Computed values

When Y$_2$NiAs$_2$ in P6$_3$/mmc is calculated with DFT-PBEsol, the average DOS within approximately ±0.4 eV of the Fermi level is 0.330 states/eV per atom. We ran DFT-PBEsol on Mn on the W site (Mn$_{\mathrm{W}}$) in NbWMo$_6$ in P4/mmm (substitution level 1/4) and found that its average DOS within approximately ±0.4 eV of the Fermi level is 0.588 states/eV per atom, its degree of spin polarisation around E$_F$ is 10.47 % and its largest on-site spin moment is 1.827 Bohr magnetons. When Mo on the Zr site (Mo$_{\mathrm{Zr}}$) (5-fold site) in Zr$_4$N$_3$ in P$\bar{1}$ (substitution level 1/16) is calculated with optPBE-vdW, the average DOS within approximately ±0.4 eV of the Fermi level is 0.433 states/eV per atom. We ran DFT-PBEsol on TaZn$_7$ in Fm$\bar{3}$m and found that its average DOS within approximately ±0.4 eV of the Fermi level is 0.335 states/eV per atom. When Ni substituting for Pd in Pt6PdAl in P4/mmm (1 in 4) is calculated with DFT-PBEsol, the average DOS within approximately ±0.4 eV of the Fermi level is 0.987 states/eV per atom. When 1T-VS$_2$ in P$\bar{3}$m1 is calculated with DFT-r2SCAN, the average DOS within approximately ±0.4 eV of the Fermi level is 0.547 states/eV per atom, the degree of spin polarisation around E$_F$ is 68.41 % and the largest on-site spin moment is 1.087 Bohr magnetons. When Cr2CoC in Pnma is calculated with DFT-PBEsol, the average DOS within approximately ±0.4 eV of the Fermi level is 0.936 states/eV per atom. When Ir$_2$PtCuAl$_8$ in P422 is calculated with TASK, the average DOS within approximately ±0.4 eV of the Fermi level is 0.348 states/eV per atom. We ran DFT-r2SCAN on a neutral missing N atom (v$_{\mathrm{N}}$) in Zr$_3$IrN in Cmcm (30-atom simulation cell) and found that its average DOS within approximately ±0.4 eV of the Fermi level is 0.620 states/eV per atom. When a neutral Ta-on-Ti antisite (next to 8 Al and 4 Ti) in Ti4TaAl5 in P2/m (30-atom cell) is calculated with OFR2, the average DOS within approximately ±0.4 eV of the Fermi level is 0.722 states/eV per atom. When Hf on the Zr site (Hf$_{\mathrm{Zr}}$) in Zr$_3$Zn$_3$N in Fd$\bar{3}$m (substitution level 1/12) is calculated with WC, the average DOS within approximately ±0.4 eV of the Fermi level is 0.651 states/eV per atom. We ran DFT-PBEsol on Zr on the Ti site (Zr$_{\mathrm{Ti}}$) in CaTi$_2$O$_4$ in Cmcm (substitution level 1/12) and found that its average DOS within approximately ±0.4 eV of the Fermi level is 0.415 states/eV per atom. We ran DFT-HSE06 on Hf on the Nb site (Hf$_{\mathrm{Nb}}$) (site 2 of 7) in Ti$_3$Nb$_{13}$ in Amm2 (Hf doping level: 7.69%) and found that its average DOS within approximately ±0.4 eV of the Fermi level is 1.096 states/eV per atom. When RuCo$_4$In$_3$ in P4/mmm is calculated with DFT-r2SCAN, the average DOS within approximately ±0.4 eV of the Fermi level is 0.588 states/eV per atom, the degree of spin polarisation around E$_F$ is -22.71 % and the largest on-site spin moment is 1.755 Bohr magnetons. When Cu substituting for Fe in Sr2FeNiO6 in Fm-3m (1 in 4) is calculated with HLE17, the average DOS within approximately ±0.4 eV of the Fermi level is 0.547 states/eV per atom and the largest on-site spin moment is 3.207 Bohr magnetons. When Sb on the Se site (Sb$_{\mathrm{Se}}$) (next to 1 Mo and 2 Ti) in TiMo$_3$Se$_3$Te$_5$ in P1 (substitution level 1/6) is calculated with r2SCAN+rVV10, the average DOS within approximately ±0.4 eV of the Fermi level is 0.466 states/eV per atom. When Ti$_3$Zn$_2$O in P4$_1$32 is calculated with DFT-HSE06, the average DOS within approximately ±0.4 eV of the Fermi level is 0.649 states/eV per atom, the shear modulus (VRH average) is 93.52 GPa, the aggregate Young's modulus Y (VRH) is 233.4 GPa, the C11 is 285.2 GPa, the C12 is 88.91 GPa and the C44 is 90.57 GPa. When neutral interstitial Sc (Sc$_{\mathrm{i}}$) in Sc$_5$In$_2$Al in I4/mmm (32-atom simulation cell) is calculated with vdW-DF2, the average DOS within approximately ±0.4 eV of the Fermi level is 1.173 states/eV per atom. When Y$_2$Co$_{12}$P$_7$ in P$\bar{6}$ is calculated with DFT-r2SCAN, the average DOS within approximately ±0.4 eV of the Fermi level is 0.426 states/eV per atom, the degree of spin polarisation around E$_F$ is 12.04 % and the largest on-site spin moment is 1.445 Bohr magnetons. When Hg on the Zn site (Hg$_{\mathrm{Zn}}$) in Ca$_3$Ni$_2$Zn$_2$Sb$_4$ in P$\bar{3}$m1 (substitution level 1/6) is calculated with DFT (LDA), the average DOS within approximately ±0.4 eV of the Fermi level is 0.553 states/eV per atom. When Li on the Zn site (Li$_{\mathrm{Zn}}$) in Nb$_2$ZnAl$_3$ in P6$_3$/mmc (substitution level 1/6) is calculated with MS1, the average DOS within approximately ±0.4 eV of the Fermi level is 0.346 states/eV per atom. We ran DFT-PBEsol on Ag$_4$Ga$_3$ in Fmm2 and found that its average DOS within approximately ±0.4 eV of the Fermi level is 0.340 states/eV per atom. When Pd$_2$Au$_3$In$_8$ in Cmmm is calculated with DFT-HSE06, the average DOS within approximately ±0.4 eV of the Fermi level is 0.289 states/eV per atom. When neutral Al on the Cu site (Al$_{\mathrm{Cu}}$) (11-fold site) in TiCu$_3$Al$_2$ in P6$_3$/mmc (48-atom simulation cell) is calculated with DFT-PBEsol, the average DOS within approximately ±0.4 eV of the Fermi level is 0.457 states/eV per atom. When LiAl$_3$Cu$_{12}$ in Im$\bar{3}$m is calculated with AM05, the average DOS within approximately ±0.4 eV of the Fermi level is 0.295 states/eV per atom. We ran DFT-PBEsol on Ir$_4$Ag$_2$Rh in Cmcm and found that its average DOS within approximately ±0.4 eV of the Fermi level is 1.040 states/eV per atom and its formation energy referenced to the I4/mmm phases of Ir$_4$Rh$_3$ and Ir$_4$Ag$_3$ is 115.1 meV/atom. We ran N12 on Au on the Fe site (Au$_{\mathrm{Fe}}$) in FeNi$_5$ in Amm2 (substitution level 1/6) and found that its average DOS within approximately ±0.4 eV of the Fermi level is 1.329 states/eV per atom, its degree of spin polarisation around E$_F$ is -58.19 %, its net spin magnetisation per cell is 29.72 Bohr magnetons and its largest on-site spin moment is 2.626 Bohr magnetons. When neutral interstitial Si (Si$_{\mathrm{i}}$) in LaV$_2$Si$_2$C in P4/mmm (24-atom simulation cell) is calculated with HSEsol, the average DOS within approximately ±0.4 eV of the Fermi level is 0.358 states/eV per atom. We ran DFT-r2SCAN on B on the S site (B$_{\mathrm{S}}$) in Zr$_5$Pb$_3$S in P6$_3$/mcm (substitution level 1/4) and found that its average DOS within approximately ±0.4 eV of the Fermi level is 0.505 states/eV per atom. When W on the Nb site (W$_{\mathrm{Nb}}$) (3-fold site) in Nb$_2$CuCS$_2$ in P3m1 (substitution level 1/8) is calculated with DFT (LDA), the average DOS within approximately ±0.4 eV of the Fermi level is 0.292 states/eV per atom. When a neutral interstitial B atom (B$_{\mathrm{i}}$) in LaAgSb$_2$ in P4/nmm (32-atom simulation cell) is calculated with rev-vdW-DF2 (remark: doubtful), the average DOS within approximately ±0.4 eV of the Fermi level is 0.215 states/eV per atom. We ran DFT-r2SCAN on a neutral missing Al atom (v$_{\mathrm{Al}}$) (site 1 of 2) in LaY$_5$Al$_4$ in P4/mmm (40-atom simulation cell) and found that its average DOS within approximately ±0.4 eV of the Fermi level is 0.669 states/eV per atom.